Simulation summary

With r²SCAN + spin-orbit coupling, we obtain for ZrIr in Cmcm, No. 63 (remark: not checked against measurements) a S_F, summed over both spins of 16.8 Å⁻², a v_F (Fermi-surface average) of 5.94 ×10⁵ m/s and a Fermi-level DOS per atom of 0.352 states/(eV atom).
With LAK, we obtain for PdBi in P63/mmc, No. 194 (remark: not checked against measurements) a S_F, summed over both spins of 29.2 Å⁻², a v_F (Fermi-surface average) of 10.8 ×10⁵ m/s and a Fermi-level DOS per atom of 0.397 states/(eV atom).
With TASK, we obtain for tetragonal YC2 in I4/mmm, No. 139 (remark: not checked against measurements) a S_F, summed over both spins of 27.7 Å⁻², a v_F (Fermi-surface average) of 11.4 ×10⁵ m/s and a Fermi-level DOS per atom of 0.222 states/(eV atom).
With r²SCAN + spin-orbit coupling, we obtain for YNi4B in P6/mmm, No. 191 (remark: not checked against measurements) a S_F, summed over both spins of 19.2 Å⁻², a v_F (Fermi-surface average) of 4.29 ×10⁵ m/s and a Fermi-level DOS per atom of 0.367 states/(eV atom).
With HSE06, we obtain for Zr4Al3 in P6/mmm, No. 191 (remark: not checked against measurements) a S_F, summed over both spins of 15.8 Å⁻², a v_F (Fermi-surface average) of 6.61 ×10⁵ m/s and a Fermi-level DOS per atom of 0.323 states/(eV atom).
Calculations on Al2CuMg in Cmcm with RPBE (remark: not checked against measurements) yield a S_F, summed over both spins of 24.7 Å⁻², a v_F (Fermi-surface average) of 10.3 ×10⁵ m/s and a Fermi-level DOS per atom of 0.281 states/(eV atom).
Calculations on cubic Al3Zr with LAK (remark: not checked against measurements) yield a S_F, summed over both spins of 31.3 Å⁻², a v_F (Fermi-surface average) of 9.38 ×10⁵ m/s and a Fermi-level DOS per atom of 0.397 states/(eV atom).
Calculations on C15 Al2Sc with r2SCAN (remark: not checked against measurements) yield a S_F, summed over both spins of 22.1 Å⁻², a v_F (Fermi-surface average) of 4.93 ×10⁵ m/s and a Fermi-level DOS per atom of 0.561 states/(eV atom).
With PBEsol, we obtain for MnP-type IrSi in Pnma (remark: not checked against measurements; the lattice has imaginary phonons at 295 K in one or more functionals) a S_F, summed over both spins of 18.0 Å⁻², a v_F (Fermi-surface average) of 4.66 ×10⁵ m/s and a Fermi-level DOS per atom of 0.346 states/(eV atom).
With r²SCAN + spin-orbit coupling, we obtain for Pt2CuIn in P4/mmm, No. 123 (remark: not checked against measurements) a S_F, summed over both spins of 19.3 Å⁻², a v_F (Fermi-surface average) of 7.83 ×10⁵ m/s and a Fermi-level DOS per atom of 0.260 states/(eV atom).
With r2SCAN, we obtain for V3PN in Cmcm (remark: not checked against measurements) a S_F, summed over both spins of 26.5 Å⁻², a v_F (Fermi-surface average) of 3.15 ×10⁵ m/s and a Fermi-level DOS per atom of 0.632 states/(eV atom).
With LAK, we obtain for C15 HfMo2 (remark: not checked against measurements) a S_F, summed over both spins of 24.7 Å⁻², a v_F (Fermi-surface average) of 6.68 ×10⁵ m/s and a Fermi-level DOS per atom of 0.456 states/(eV atom).
With HSE06, we obtain for δ-AuSn in P63/mmc, No. 194 (remark: not checked against measurements) a S_F, summed over both spins of 27.9 Å⁻², a v_F (Fermi-surface average) of 13.8 ×10⁵ m/s and a Fermi-level DOS per atom of 0.299 states/(eV atom).
With PBEsol, we obtain for Ni5Ga3 in Cmmm, No. 65 (in the setting with a < b) (remark: not checked against measurements) a S_F, summed over both spins of 23.8 Å⁻², a v_F (Fermi-surface average) of 4.28 ×10⁵ m/s and a Fermi-level DOS per atom of 0.491 states/(eV atom).
With TASK, we obtain for LiNi2Si in Fm-3m, No. 225 (remark: not checked against measurements) a S_F, summed over both spins of 48.8 Å⁻², a v_F (Fermi-surface average) of 6.76 ×10⁵ m/s and a Fermi-level DOS per atom of 0.499 states/(eV atom).
With TASK, we obtain for LuPt2Si2 in I4/mmm, No. 139 (remark: not checked against measurements; the lattice has imaginary phonons at 295 K in one or more functionals) a S_F, summed over both spins of 27.1 Å⁻², a v_F (Fermi-surface average) of 6.70 ×10⁵ m/s and a Fermi-level DOS per atom of 0.473 states/(eV atom).
With LAK, we obtain for YMgCu4 in F-43m, No. 216 (remark: not checked against measurements) a S_F, summed over both spins of 23.0 Å⁻², a v_F (Fermi-surface average) of 5.77 ×10⁵ m/s and a Fermi-level DOS per atom of 0.400 states/(eV atom).
Calculations on hexagonal Laves phase ReBe2 with HSE06 (remark: not checked against measurements) yield a S_F, summed over both spins of 32.3 Å⁻², a v_F (Fermi-surface average) of 7.32 ×10⁵ m/s and a Fermi-level DOS per atom of 0.295 states/(eV atom).
With r2SCAN, we obtain for ScGe in Cmcm, No. 63 (remark: not checked against measurements) a S_F, summed over both spins of 19.3 Å⁻², a v_F (Fermi-surface average) of 5.14 ×10⁵ m/s and a Fermi-level DOS per atom of 0.470 states/(eV atom).
With r²SCAN + spin-orbit coupling, we obtain for Hf2Ni2Sn in P4/mbm, No. 127 (remark: not checked against measurements; the lattice has imaginary phonons at 295 K in one or more functionals) a S_F, summed over both spins of 17.7 Å⁻², a v_F (Fermi-surface average) of 5.22 ×10⁵ m/s and a Fermi-level DOS per atom of 0.370 states/(eV atom).
Calculations on Cu2ScAl in Fm-3m, No. 225 with PBEsol (remark: not checked against measurements) yield a S_F, summed over both spins of 25.3 Å⁻², a v_F (Fermi-surface average) of 6.39 ×10⁵ m/s and a Fermi-level DOS per atom of 0.387 states/(eV atom).
Calculations on Al3Ni in Pnma with r²SCAN + spin-orbit coupling (remark: not checked against measurements) yield a S_F, summed over both spins of 20.0 Å⁻², a v_F (Fermi-surface average) of 7.60 ×10⁵ m/s and a Fermi-level DOS per atom of 0.270 states/(eV atom).
With HSE06, we obtain for CaPd2P2 in I4/mmm, No. 139 (remark: not checked against measurements) a S_F, summed over both spins of 22.9 Å⁻², a v_F (Fermi-surface average) of 8.16 ×10⁵ m/s and a Fermi-level DOS per atom of 0.294 states/(eV atom).
Calculations on NbAu2 in P6/mmm with LAK (remark: not checked against measurements; the lattice has imaginary phonons at 295 K in one or more functionals) yield a S_F, summed over both spins of 17.5 Å⁻², a v_F (Fermi-surface average) of 7.86 ×10⁵ m/s and a Fermi-level DOS per atom of 0.265 states/(eV atom).
With r²SCAN (VASP), we obtain for Ru (remark: not checked against measurements) a S_F, summed over both spins of 66.0 Å⁻², a v_F (Fermi-surface average) of 7.57 ×10⁵ m/s and a Fermi-level DOS per atom of 0.769 states/(eV atom).
Calculations on Ta3AlC2 MAX phase with PBEsol (remark: not checked against measurements) yield a S_F, summed over both spins of 4.40 Å⁻², a v_F (Fermi-surface average) of 4.80 ×10⁵ m/s and a Fermi-level DOS per atom of 0.0768 states/(eV atom).
With r²SCAN (VASP), we obtain for theta-TaN (remark: not checked against measurements) a S_F, summed over both spins of 1.09 Å⁻², a v_F (Fermi-surface average) of 4.38 ×10⁵ m/s and a Fermi-level DOS per atom of 0.0250 states/(eV atom).
With RPBE, we obtain for Mg in I4/mmm, No. 139 (remark: not checked against measurements; the lattice has imaginary phonons at 295 K in one or more functionals) a S_F, summed over both spins of 35.5 Å⁻², a v_F (Fermi-surface average) of 12.4 ×10⁵ m/s and a Fermi-level DOS per atom of 0.435 states/(eV atom).
Calculations on Nb in Im-3m with r²SCAN + spin-orbit coupling (remark: not checked against measurements) yield a S_F, summed over both spins of 77.1 Å⁻², a v_F (Fermi-surface average) of 6.92 ×10⁵ m/s and a Fermi-level DOS per atom of 1.40 states/(eV atom).
Calculations on Heusler Ni2NbAl with LAK (remark: not checked against measurements; the lattice has imaginary phonons at 295 K in one or more functionals) yield a S_F, summed over both spins of 24.3 Å⁻², a v_F (Fermi-surface average) of 3.86 ×10⁵ m/s and a Fermi-level DOS per atom of 0.535 states/(eV atom).
With HSE06, we obtain for Al5Mo in R-3c, No. 167 (remark: not checked against measurements) a S_F, summed over both spins of 14.0 Å⁻², a v_F (Fermi-surface average) of 7.77 ×10⁵ m/s and a Fermi-level DOS per atom of 0.207 states/(eV atom).
Calculations on C15 TiCr2 with HSE06 (remark: not checked against measurements; this method has a lower state, which isn't used) yield a S_F, summed over both spins of 22.6 Å⁻², a v_F (Fermi-surface average) of 6.14 ×10⁵ m/s and a Fermi-level DOS per atom of 0.318 states/(eV atom).